Computed values

formula	system	functional	remark	result
TiN (100), bare	reaction Ru(tmm)(CO)3 → Ru(tmm)(CO)2* + CO* (Ru(tmm)(CO)3 = tricarbonyl(trimethylenemethane)ruthenium) at a full inhibitor layer of diethyl sulfide (bound by Et2S → C2H5S* + C2H5*; 2.2 per nm²), 10 Pa gas pressure, 1.78 nm² cell	transition-state theory on optB88-vdW//r²SCAN+rVV10	not checked against measurements; a higher saddle may lie on the way; an unconfirmed saddle; other bonds change too; the product can fall back, so it assumes a further step that takes 1 s; with estimated vibrations	log10 of net reaction events per site per second at 150 °C, disregarding competing reactions -13.5; log10 of net reaction events per site per second at 250 °C, disregarding competing reactions -12.2; log10 of net reaction events per site per second at 350 °C, disregarding competing reactions -12.3
clean (111) facet of Cu	reaction C6H9* + H2O → BuCCH + OH* at a full inhibitor layer of 1-hexyne (bound by BuCCH → C6H9* + ½ H2; 6.1 per nm²), 10 Pa gas pressure, 1.48 nm² cell	transition-state theory on rev-vdW-DF2//r²SCAN+rVV10	r2SCAN+rVV10 missed its lab check on layers' densities and losses; includes a rearrangement of the surface; other bonds change too	log10 of net reaction events per site per second at 150 °C, disregarding competing reactions -9.5; log10 of net reaction events per site per second at 250 °C, disregarding competing reactions -6.8; log10 of net reaction events per site per second at 350 °C, disregarding competing reactions -5.5; log10 of net reaction events per site per second at 450 °C, disregarding competing reactions -4.8
a-SiO₂ slab with 4.1 surface OH per nm²	reaction O-[C3H9Si]* + Cu(dmap)2 → O-Cu(dmap)* + [C3H9Si]dmap (Cu(dmap)2 = bis(1-dimethylamino-2-propoxo)copper) at a full inhibitor layer of (dimethylamino)trimethylsilane (bound by SiMe3(NMe2) + H* → SiC3H9* + C2H7N; 2.8 per nm²), 10 Pa gas pressure, 1.45 nm² cell	transition-state theory on HSE06-D3(BJ)//r²SCAN+rVV10	not checked against measurements; an unconfirmed saddle; crowded by its periodic images; one patch of a glass that a learned potential made; the slab has a lower form; with estimated vibrations	log10 of net reaction events per site per second at 150 °C, disregarding competing reactions -27.7; log10 of net reaction events per site per second at 250 °C, disregarding competing reactions -23.4; log10 of net reaction events per site per second at 350 °C, disregarding competing reactions -20.5
clean (110) facet of W	reaction Hf(MeCp)2Me2 → C14H19Hf* + H* (by C-H scission; Hf(MeCp)2Me2 = dimethylbis(methylcyclopentadienyl)hafnium) at a full inhibitor layer of butanethiol (bound by BuSH → C4H9S* + ½ H2; 6.1 per nm²), less one molecule per cell,, 10 Pa gas pressure, 1.48 nm² cell	transition-state theory on rev-vdW-DF2//r²SCAN+rVV10	not checked against measurements; a product has no bond to the surface, and might desorb; assumes that the H is carried off; the reference layer relaxed to a lower form; with estimated vibrations	log10 of net reaction events per site per second at 150 °C, disregarding competing reactions -23.2; log10 of net reaction events per site per second at 250 °C, disregarding competing reactions -19.4; log10 of net reaction events per site per second at 350 °C, disregarding competing reactions -16.8
a-HfO₂ slab with 6.7 surface OH per nm²	reaction [C6H4N3]* + HfCp(NMe2)3 → NMe2* + [C6H4N3]Hf(C5H5)(NMe2)2* (HfCp(NMe2)3 = (cyclopentadienyl)tris(dimethylamido)hafnium) at a full inhibitor layer of benzotriazole (bound by benzotriazole + OH* → C6H4N3* + H2O; 4.2 per nm²), 10 Pa gas pressure, 1.19 nm² cell	transition-state theory on optB88-vdW//r²SCAN+rVV10	not checked against measurements; a higher saddle may lie on the way; a product has no bond to the surface, and might desorb; from a constrained structure, not a true saddle; one patch of a glass that a learned potential made; with estimated vibrations	log10 of net reaction events per site per second at 150 °C, disregarding competing reactions -27.6; log10 of net reaction events per site per second at 250 °C, disregarding competing reactions -23.7; log10 of net reaction events per site per second at 350 °C, disregarding competing reactions -21.0
Ru(0001) at full monolayer H* coverage on fcc sites	reaction Hf(MeCp)2Me(OMe) → Hf(MeCp)2(OMe)* + Me* (Hf(MeCp)2Me(OMe) = methoxo(methyl)bis(methylcyclopentadienyl)hafnium), 10 Pa gas pressure, 1.01 nm² cell	transition-state theory on optB88-vdW//r²SCAN+rVV10	r2SCAN+rVV10 missed its lab check on sticking probabilities; another reaction may be faster; crowded by its periodic images; from a constrained structure, not a true saddle; the product can fall back, so it assumes a further step that takes 1 s; with estimated vibrations	log10 of net reaction events per site per second at 150 °C, disregarding competing reactions -11.9; log10 of net reaction events per site per second at 250 °C, disregarding competing reactions -12.6; log10 of net reaction events per site per second at 350 °C, disregarding competing reactions -13.1; log10 of net reaction events per site per second at 450 °C, disregarding competing reactions -13.5